First-principles data

LaYTa2O8 [No. 5] was studied in DFT (PBEsol), where its ΔH_f equals -3.3 eV/atom.
Within RPA@PBEsol, chromium disulfide [No. 164] (remark: doubtful: it includes the strain energy of another functional's geometry) is found to have a ΔH_f of -0.7 eV/atom.
MgTaAu6 [No. 123] was studied in HSE06 hybrid DFT, where its ΔH_f equals 0.0 eV/atom.
Within PET-OMat-S (machine-learned potential), Bi4SSeTe4 [R3m] (remark: doubtful: it includes the strain energy of another functional's geometry) is found to have a ΔH_f of -0.3 eV/atom.
Ba4Zr3S10 [No. 139] was studied in vdW-DF2 (remark: doubtful: it includes the strain energy of another functional's geometry), where its ΔH_f equals -2.1 eV/atom.
TaRu2Ni3Al4 [No. 99] was studied in DFT-LDA (remark: doubtful: it includes the strain energy of another functional's geometry), where its ΔH_f equals -0.6 eV/atom.
carbon dioxide [No. 136] was studied in DFT-LDA (remark: doubtful: it includes the strain energy of another functional's geometry), where its ΔH_f equals -1.4 eV/atom.
ZrFe2Sn [Fm-3m] was studied in PET-OMat-S (machine-learned potential), where its ΔH_f equals -0.2 eV/atom.
Ca2LaTaO6 [No. 148] was studied in SevenNet-l3i5 (machine-learned potential), where its ΔH_f equals -3.1 eV/atom.
Cd6SSeTe4 [No. 156] was studied in DFT (PBEsol), where its ΔH_f equals -0.4 eV/atom.
AgCu2Sn4 [No. 166] was studied in DFT-LDA, where its ΔH_f equals 0.0 eV/atom.
Within r2SCAN meta-GGA, strontium hafnium selenide [No. 38] is found to have a ΔH_f of -1.7 eV/atom.
PtNi2Te3Se3 [No. 146] was studied in r²SCAN+rVV10, where its ΔH_f equals -0.3 eV/atom.
Within r2SCAN meta-GGA, BaAg2Ga3 [No. 191] is found to have a ΔH_f of -0.3 eV/atom.
NaLi3O4 [No. 1] (P1-ordered) was studied in RPA@r²SCAN (remark: doubtful: it includes the strain energy of another functional's geometry), where its ΔH_f equals -1.5 eV/atom.
MgAu2SnS4 [No. 111] was studied in DFT-LDA (remark: doubtful: it includes the strain energy of another functional's geometry), where its ΔH_f equals -0.5 eV/atom.